Computed values

With DFT (PBE), we obtain for the orthorhombic W2MoSi6 (001) surface (C222) (film thickness 19.8 Å) (remark: doubtful: it includes the strain energy of another functional's geometry) a surface energy of 1.97 J/m².

With DFT (PBEsol), we obtain for the trigonal RuNi2Si6 (10-10) surface (P-3m1) (film thickness 6.7 Å) a calculated band gap of 0.00 eV.

With DFT (PBEsol), we obtain for triclinic ordered Hf0.5Ti0.5VO4 (P1) a volume of 10.6 Å³ per atom.

Calculations on an ultrathin sheet of rhombohedral indium monotelluride (R3m) (3 layers thick) with SCAN (remark: doubtful) yield an ionization energy of 5.08 eV.

With MACE-MPA-0+D3(BJ) (machine-learned potential), we obtain for Zn3CdO4 (P-43m) a bulk modulus of 123 GPa.

With SevenNet-l3i5 (machine-learned potential), we obtain for Li2CaSi (P4/mmm) a shear modulus (Hill average) of 10.51 GPa, a Young's modulus (Hill average) of 28.54 GPa, an elastic constant C11 of 41.30 GPa, an elastic constant C12 of 40.08 GPa, an elastic constant C13 of 14.61 GPa and an elastic constant C33 of 79.86 GPa.

With DFT (PBEsol), we obtain for the tetragonal TiAuAg2 (110) surface (P4/mmm) (film thickness 7.1 Å) a mean distance to the nearest neighbour of 2.770 Å, a distance between the film's outermost nuclei of 4.842 Å and a shortest distance between two atoms of 2.713 Å.

Calculations on a sheet of BiSbSTe2 (R3m) (2 layers) with PBE+D3(BJ) yield a mean distance to the nearest neighbour of 2.929 Å, a height between the outermost atoms of 16.93 Å and a mean spacing of the layers of 9.713 Å.

Calculations on the hexagonal RhCo (10-10) surface (P6_3/mmc) (film thickness 9.1 Å) with PET-OMat-S (machine-learned potential) yield a surface energy of 1.99 J/m².

With DFT (PBE), we obtain for HfTiN2 (P4/mmm) (remark: doubtful: it includes the strain energy of another functional's geometry) a formation energy of -1.77 eV per atom.

With r2SCAN meta-GGA, we obtain for the (100) surface of Sr2LaTaAs4 (C2/m) (21.4 Å film) a work function of 1.62 eV.

Calculations on neutral carbon at an interstitial site in orthorhombic ordered Zr0.5Ti0.5H (Pmmm) (32-atom simulation cell, with respect to the elemental phases) with DFT (PBEsol) yield a formation energy of -0.58 eV.

Calculations on the trigonal Al2NP (11-20) surface (P3m1) (film thickness 6.9 Å) with PET-MAD-S 1.6+D3(BJ) (machine-learned potential) yield a surface energy of 0.67 J/m².

Calculations on tetragonal LaMnSi (P4/nmm) with DFT (PBEsol) yield a volume of 19.8 Å³ per atom.

Calculations on S substituting for As in InAlAsSb (R3m) (1 in 7) with DFT (PBE) (remark: doubtful) yield a density of states within about 0.4 eV of the Fermi level of 0.139 states/eV per atom.

Calculations on a substitutional platinum impurity in fcc palladium (1/27 substitution) with DFT-LDA (remark: doubtful: the average over energy may be far from the value at the Fermi level itself, and can even change the other way) yield a density of states within about 0.4 eV of the Fermi level of 1.645 states/eV per atom.